DFT results

Compound	Symmetry	System	Theory	Calculated band gap [eV]	measured
V<sub>7</sub>Mo<sub>2</sub> intermetallic	C2/m	(001) surface plane, d<sub>slab</sub> = 8.5 Å	HSE06	0.00	-
RhCo	I41/amd	(110) surface, 5.1 Å film	HSE06	0.00	-
Nb5Ir4Rh	P4/mmm	(101) surface, 8.4 Å film	HSE06	0.00	-
vanadium tantalum carbide (VTaC<sub>2</sub>)	-	slab model of the (100) surface, around 13 Å in thickness	HSE06	0.00	-
GeSi<sub>5</sub> (100) surface	Pmn2<sub>1</sub>	hydrogen-terminated film, 7.7 Å thick	SCAN	1.48	-
Zr8Cu2GaPd	P422	-	PBEsol+DMFT	0.00	-
zirconium tantalum carbide (ZrTaC<sub>2</sub>)	P4/nmm	(101) surface plane, d<sub>slab</sub> = 9.1 Å	LDA	0.00	-
CrB-type yttrium monosilicide (001) surface	Cmcm	d<sub>slab</sub> = 11.4 Å	r²SCAN	0.00	bulk YSi (Cmcm): band gap = 0 eV (metallic, no gap)
NaLiCa2In2F12	P3	-	r²SCAN	5.35	-
Ti2Ni2Sn	P42/mnm	-	HISS	0.00	-
Al<sub>2</sub>As<sub>2</sub>In<sub>2</sub>PSb	Cmm2	-	HSE12	1.29	-
Ba<sub>2</sub>Mg<sub>6</sub>Sn<sub>3</sub> intermetallic	P-62m	(10-10) surface plane, d<sub>slab</sub> = 22.7 Å	MVS	0.00	-